Simulation summary

At the DFT-r2SCAN level, Ra2CaCu2HgO6 (space group P4/mmm, #123) shows a sizes of spin moments (with spin-orbit coupling, Cu) of 0.47 μB.